Relaxed structures from a DFT study of the reaction C2H5* + H* → C2H6(g) (recombinative desorption) at two top atoms that face each other across a trough (Ga-C2H5 and P-H) on otherwise clean GaP(110)

They can include metastable forms, forms that only their symmetry keeps from distorting, and reference structures, such as a clean host or a free molecule. Many lattices were held, and may come from another functional. Learned potentials proposed many of the starting structures, and made any amorphous part.

A slab (2 C, 30 Ga, 18 H and 30 P atoms), relaxed in r2SCAN+rVV10 with the first 24 atoms held:
80
Lattice="11.5332 0 0 0 10.8736 0 0 0 25" pbc="T T F"
H 1.922 3.625 6
H 5.767 3.625 6
H 9.611 3.625 6
H 1.922 9.062 6
H 5.767 9.062 6
H 9.611 9.062 6
H 0 0.534 6.114
H 3.844 0.534 6.114
H 7.689 0.534 6.114
H 0 5.97 6.114
H 3.844 5.97 6.114
H 7.689 5.97 6.114
P 0 1.359 7.282
P 3.844 1.359 7.282
P 7.689 1.359 7.282
Ga 1.922 2.718 7.282
Ga 5.767 2.718 7.282
Ga 9.611 2.718 7.282
P 0 6.796 7.282
P 3.844 6.796 7.282
P 7.689 6.796 7.282
Ga 1.922 8.155 7.282
Ga 5.767 8.155 7.282
Ga 9.611 8.155 7.282
P 1.923 4.01 9.222
P 5.768 3.998 9.23
P 9.609 4.013 9.218
Ga 3.852 5.357 9.158
Ga 7.683 5.366 9.174
Ga 11.531 5.365 9.174
P 9.61 9.446 9.218
P 1.92 9.454 9.21
P 5.769 9.455 9.211
Ga 3.846 10.815 9.182
Ga 7.694 10.816 9.182
Ga 11.527 10.812 9.177
P 3.849 1.276 11.126
P 7.695 1.288 11.118
P 11.526 1.289 11.115
Ga 1.925 2.64 11.123
Ga 9.608 2.661 11.128
P 3.844 6.719 11.09
P 7.69 6.699 11.128
P 11.525 6.698 11.127
Ga 1.906 8.066 11.086
Ga 5.78 8.074 11.093
Ga 9.605 8.074 11.112
Ga 5.772 2.651 11.158
Ga 3.884 5.28 12.965
P 1.92 9.49 12.973
P 5.779 9.499 12.987
P 9.592 9.471 13.018
Ga 7.686 0.021 13.132
P 5.774 3.938 13.115
P 1.921 3.994 13.082
P 9.602 4.012 13.083
Ga 7.649 5.345 13.1
Ga 0 5.359 13.105
Ga 11.511 10.833 13.088
Ga 3.854 10.868 13.141
Ga 1.74 7.829 14.522
Ga 5.969 7.836 14.537
Ga 9.621 7.751 14.55
Ga 1.945 2.196 14.594
Ga 9.571 2.229 14.601
P 3.853 6.831 14.832
P 11.52 1.106 15.149
Ga 5.741 2.563 15.099
P 3.855 1.092 15.172
P 7.654 1.131 15.174
P 7.737 6.569 15.184
P 11.51 6.565 15.191
H 3.855 5.976 15.957
H 6.124 4.654 16.56
C 5.597 3.708 16.725
H 4.529 3.942 16.836
H 7.189 2.811 17.906
C 6.116 3.011 17.979
H 5.621 2.048 18.141
H 5.956 3.616 18.879

A slab (2 C, 30 Ga, 18 H and 30 P atoms), relaxed in r2SCAN+rVV10 with the first 24 atoms held:
80
Lattice="11.5332 0 0 0 10.8736 0 0 0 25" pbc="T T F"
H 1.922 3.625 6
H 5.767 3.625 6
H 9.611 3.625 6
H 1.922 9.062 6
H 5.767 9.062 6
H 9.611 9.062 6
H 0 0.534 6.114
H 3.844 0.534 6.114
H 7.689 0.534 6.114
H 0 5.97 6.114
H 3.844 5.97 6.114
H 7.689 5.97 6.114
P 0 1.359 7.282
P 3.844 1.359 7.282
P 7.689 1.359 7.282
Ga 1.922 2.718 7.282
Ga 5.767 2.718 7.282
Ga 9.611 2.718 7.282
P 0 6.796 7.282
P 3.844 6.796 7.282
P 7.689 6.796 7.282
Ga 1.922 8.155 7.282
Ga 5.767 8.155 7.282
Ga 9.611 8.155 7.282
P 1.923 4.011 9.224
P 5.768 4 9.229
P 9.609 4.016 9.218
Ga -0.001 5.367 9.175
Ga 3.852 5.359 9.16
Ga 7.683 5.367 9.176
P 9.61 9.447 9.218
P 1.921 9.454 9.211
P 5.768 9.456 9.211
Ga 3.845 10.816 9.182
Ga 7.692 10.817 9.181
Ga 11.529 10.814 9.179
P 3.847 1.281 11.124
P 7.695 1.288 11.118
P 11.525 1.291 11.117
Ga 1.922 2.644 11.127
Ga 9.606 2.663 11.125
P 3.846 6.721 11.093
P 7.69 6.703 11.129
P 11.528 6.7 11.13
Ga 1.908 8.069 11.089
Ga 5.78 8.078 11.095
Ga 9.608 8.077 11.114
Ga 5.772 2.653 11.156
Ga 3.885 5.283 12.968
P 1.92 9.489 12.977
P 5.78 9.506 12.987
P 9.595 9.471 13.023
Ga 7.691 0.024 13.138
P 5.776 3.941 13.111
P 1.921 3.999 13.085
P 9.602 4.015 13.081
Ga 7.651 5.35 13.101
Ga -0.001 5.364 13.109
Ga 11.515 10.835 13.09
Ga 3.85 10.871 13.135
Ga 1.742 7.832 14.532
Ga 5.971 7.842 14.534
Ga 1.949 2.201 14.594
Ga 9.575 2.234 14.601
Ga 9.624 7.753 14.559
P 3.855 6.835 14.835
Ga 5.736 2.564 15.091
P 3.855 1.091 15.168
P 7.655 1.141 15.175
P 11.523 1.111 15.151
P 7.735 6.573 15.187
P 11.513 6.567 15.198
H 3.858 5.98 15.96
H 6.14 4.65 16.546
C 5.556 3.734 16.693
H 4.497 4.024 16.727
H 7.018 2.783 17.992
C 5.954 3.04 17.992
H 5.398 2.109 18.137
H 5.771 3.674 18.867

A slab (2 C, 30 Ga, 18 H and 30 P atoms), relaxed in r2SCAN+rVV10 with the first 24 atoms held:
80
Lattice="11.5332 0 0 0 10.8736 0 0 0 25" pbc="T T F"
H 1.922 3.625 6
H 5.767 3.625 6
H 9.611 3.625 6
H 1.922 9.062 6
H 5.767 9.062 6
H 9.611 9.062 6
H 0 0.534 6.114
H 3.844 0.534 6.114
H 7.689 0.534 6.114
H 0 5.97 6.114
H 3.844 5.97 6.114
H 7.689 5.97 6.114
P 0 1.359 7.282
P 3.844 1.359 7.282
P 7.689 1.359 7.282
Ga 1.922 2.718 7.282
Ga 5.767 2.718 7.282
Ga 9.611 2.718 7.282
P 0 6.796 7.282
P 3.844 6.796 7.282
P 7.689 6.796 7.282
Ga 1.922 8.155 7.282
Ga 5.767 8.155 7.282
Ga 9.611 8.155 7.282
P 1.924 4.013 9.217
P 5.768 4.012 9.217
P 9.612 4.013 9.217
Ga 0.001 5.372 9.179
Ga 3.846 5.373 9.178
Ga 7.689 5.372 9.179
P 1.924 9.449 9.217
P 5.768 9.449 9.217
P 9.612 9.449 9.217
Ga 0.001 10.809 9.178
Ga 3.846 10.81 9.179
Ga 7.69 10.81 9.178
P 0.001 1.279 11.122
P 3.847 1.276 11.124
P 7.69 1.277 11.123
Ga 1.925 2.645 11.113
Ga 5.768 2.646 11.115
Ga 9.611 2.645 11.113
P 0.002 6.71 11.126
P 3.845 6.711 11.125
P 7.69 6.712 11.126
Ga 1.923 8.08 11.112
Ga 5.768 8.081 11.114
Ga 9.613 8.079 11.113
P 1.926 4.019 13.045
P 5.768 4.023 13.038
P 9.612 4.02 13.045
P 1.924 9.461 13.035
P 5.77 9.464 13.037
P 9.614 9.46 13.036
Ga 0.002 5.38 13.111
Ga 3.847 5.384 13.113
Ga 7.69 5.384 13.113
Ga 0.002 10.82 13.102
Ga 3.846 10.823 13.11
Ga 7.693 10.825 13.109
Ga 1.925 2.268 14.566
Ga 5.767 2.302 14.593
Ga 9.613 2.269 14.565
Ga 1.925 7.718 14.558
Ga 5.776 7.719 14.56
Ga 9.624 7.717 14.56
P 0.002 1.13 15.161
P 3.847 1.134 15.162
P 7.691 1.134 15.16
P 0.008 6.575 15.165
P 3.848 6.588 15.159
P 7.699 6.584 15.162
H 6.27 3.876 16.359
H 4.574 3.805 16.908
C 5.61 3.89 17.244
H 5.733 4.896 17.655
H 5.84 1.805 17.821
C 5.984 2.805 18.24
H 7.03 2.887 18.545
H 5.366 2.877 19.139

A slab (2 C, 30 Ga, 18 H and 30 P atoms), relaxed in r2SCAN+rVV10 with the first 24 atoms held:
80
Lattice="11.5332 0 0 0 10.8736 0 0 0 25" pbc="T T F"
H 1.922 3.625 6
H 5.767 3.625 6
H 9.611 3.625 6
H 1.922 9.062 6
H 5.767 9.062 6
H 9.611 9.062 6
H 0 0.534 6.114
H 3.844 0.534 6.114
H 7.689 0.534 6.114
H 0 5.97 6.114
H 3.844 5.97 6.114
H 7.689 5.97 6.114
P 0 1.359 7.282
P 3.844 1.359 7.282
P 7.689 1.359 7.282
Ga 1.922 2.718 7.282
Ga 5.767 2.718 7.282
Ga 9.611 2.718 7.282
P 0 6.796 7.282
P 3.844 6.796 7.282
P 7.689 6.796 7.282
Ga 1.922 8.155 7.282
Ga 5.767 8.155 7.282
Ga 9.611 8.155 7.282
P 1.922 4.01 9.222
P 5.768 3.998 9.231
P 9.608 4.014 9.218
Ga 3.852 5.356 9.158
Ga 7.682 5.366 9.174
Ga 11.531 5.364 9.173
P 9.61 9.446 9.218
P 1.92 9.454 9.21
P 5.769 9.455 9.211
Ga 3.846 10.814 9.182
Ga 7.694 10.816 9.182
Ga 11.527 10.812 9.177
P 3.849 1.277 11.126
P 7.694 1.288 11.117
P 11.526 1.29 11.114
Ga 1.925 2.641 11.123
Ga 9.608 2.662 11.128
P 3.844 6.718 11.091
P 7.689 6.698 11.129
P 11.525 6.697 11.126
Ga 1.906 8.065 11.086
Ga 5.779 8.073 11.093
Ga 9.605 8.073 11.111
Ga 5.771 2.651 11.161
Ga 3.884 5.279 12.966
P 1.918 9.49 12.972
P 5.778 9.5 12.985
P 9.592 9.469 13.016
Ga 7.687 0.017 13.128
P 5.774 3.936 13.12
P 1.92 3.994 13.082
P 9.6 4.012 13.084
Ga 7.648 5.345 13.102
Ga 11.532 5.359 13.104
Ga 11.51 10.833 13.086
Ga 3.852 10.869 13.139
Ga 1.737 7.832 14.522
Ga 5.968 7.839 14.537
Ga 9.618 7.75 14.548
Ga 1.943 2.195 14.593
Ga 9.569 2.226 14.599
P 3.851 6.835 14.83
P 11.519 1.105 15.148
Ga 5.741 2.554 15.102
P 3.851 1.089 15.173
P 7.655 1.123 15.17
P 7.733 6.571 15.184
P 11.508 6.566 15.19
H 3.854 5.985 15.959
H 6.284 4.544 16.644
C 5.615 3.683 16.739
H 4.588 4.07 16.772
H 6.941 2.504 18.001
C 5.918 2.891 18.007
H 5.25 2.03 18.113
H 5.806 3.505 18.908
